Simulation summary

monoclinic Sr$_2$VO$_3$(PO$_4$) in Cm, no. 8 | DFT (r2SCAN) (remark: signs depend on the cell's orientation) | piezo constant e11: 0.07 C/m2 | piezo constant e12: 0.07 C/m2 | piezo constant e13: 0.09 C/m2 | piezo constant e15: -0.01 C/m2 | piezo constant e24: -0.03 C/m2 | piezo constant e26: -0.07 C/m2
orthorhombic Ba$_2$BiVO$_6$ in Cmc2$_1$, no. 36 | DFT (r2SCAN) (remark: signs depend on the cell's orientation) | piezo constant e15: -0.10 C/m2 | piezo constant e24: -0.27 C/m2 | piezo constant e31: 0.20 C/m2 | piezo constant e32: 0.19 C/m2 | piezo constant e33: 0.34 C/m2